Calculated properties

the Al adatom on La-terminated C15 Al2La(331), ideal cut, lowest-energy termination
functional: r²SCAN
remark: this method missed its lab check on pure metals' adatoms; a lower path may exist; uses lower magnetic states in which it wasn't relaxed; this ideal face wouldn't be stable in equilibrium
energy barrier to migration at right angles to [-110]: 2.11 eV

Al3Sc (space group Pm-3m), Ir migration by the vacancy mechanism, on Al's site, paired with a vacancy of Al
functional: RPBE on r2SCAN geometries
remark: not checked against measurements; activation energies built on it missed their lab check
barrier to long-range 3D migration: 1.69 eV
E_saddle,max (solute hops) − E_min (solute–vacancy pair): 1.69 eV

argutite (germanium dioxide), interstitial nitrogen (N_i) diffusion, path: the lowest for long-range travel, charge -1
functional: r²SCAN
remark: not checked against measurements
E_mig: 2.06 eV
pressure derivative of the migration barrier, dE_m/dP: -3.0 Å3
strain derivative of the migration barrier for biaxial strain in the (001) plane (tensile positive): 197 meV/%
smallest signed change in migration barrier per unit tensile strain over all orientations, uniaxial stress along [100]: 26 meV/%
largest (most positive) strain coefficient of the migration energy among orientations, under uniaxial tension along [100]: 78 meV/%

titanium disilicide (space group Fddd), interstitial niobium (Nb_i) diffusion, axes a < b < c
functional: PBEsol on r2SCAN geometries
remark: not checked against measurements; a lower, disordered structure isn't counted
energy barrier for migration parallel to [101]: 1.58 eV
barrier to long-range 3D migration: 1.72 eV
formation energy of the highest transition state for Nb migration, referenced to bulk Nb: 4.43 eV
true interstitial energy above the ground-state configuration on a host lattice site: 0.31 eV
migration barrier for purely interstitial diffusion, without occupying a host lattice site: 1.41 eV

diffusion of the interstitial H in bulk CsCl-type IrAl
functional: RPBE
remark: not checked against measurements
E_mig: 0.55 eV

dimolybdenum nitride (space group I4_1/amd), interstitial titanium (Ti_i) diffusion
functional: r²SCAN
remark: not checked against measurements; the host's order may not be its lowest; the perfect host can distort, which makes this less sure; a lower, rearranged form of the interstitial may be missing; a lower path may be missing
energy barrier for migration parallel to [100]: 0.36 eV
barrier to long-range 3D migration: 0.62 eV
formation energy of the highest transition state for Ti migration, referenced to bulk Ti: 4.88 eV

titanium carbide (space group Fm-3m), vacancy-assisted gold migration, on C's site, paired with a vacancy of C
functional: r²SCAN
remark: not checked against measurements; activation energies built on it missed their lab check
barrier to long-range 3D migration: 3.20 eV
E_saddle,max (solute hops) − E_min (solute–vacancy pair): 1.71 eV

hafnium nitride (space group Fm-3m), V_Hf migration, self-diffusion
functional: RPBE on r2SCAN geometries
remark: not checked against measurements; activation energies built on it missed their lab check
barrier to long-range 3D migration: 4.42 eV